Computed values

formula & space group & functional & mean electron effective mass [electron masses] \\
\hline
hafnium disulfide & #227 & DFT-PBEsol & 0.25 \\